formula, space group, system, method, net magnetic moment μ [Bohr magnetons per atom]
Hf5ZrCo4, P4/mmm, "(110) surface, 4.4 Å film", r²SCAN, 0.03
TiBiSe2, P-6m2, "(11-20) surface, 7.0 Å film", r²SCAN, 0.02
RbTmO2, R-3m, "(11-20) surface, 3.4 Å film", r²SCAN, 0.50
CsCl-type uranium arsenide, -, -, r²SCAN, 1.47
Sc4CoCu3, P4/mmm, "(110) face, 11.2 Å thick film", r²SCAN, 0.07
MnPdPtO6, P312, -, PBEsol+SOC, 0.33
rhombohedral samarium oxyfluoride, -, "(0001) face, 12.8 Å thick film", GGA-PBEsol, 1.67
Mg2Sc2MnS6, C2/m, "(110) surface, 15.7 Å film", optPBE-vdW, 0.45
Hf4Ru3Ir, -, "(100) film, about 11 Å thick ({110} on the underlying cubic axes), with Fe for the outermost Ru", mBEEF, 0.14
ScFe4Si2, P42/mnm, "(001) face, 9.3 Å thick film", DFT-LDA, 0.71
HoCsSe2, R-3m, -, HSE, 1.00
K2NiO2, -, "(110)-oriented film, approx. thickness 11 Å, Mn instead of the outermost Ni", HSE, 0.70